formula & space group & system & functional & average volume per atom [Å3/atom] \\
\hline
hafnium molybdate (HfMo$_2$O$_8$) & No. 164 & ε$_{biax}$ = -2.4% in the (0001) plane & r2SCAN+rVV10 & 15.6 \\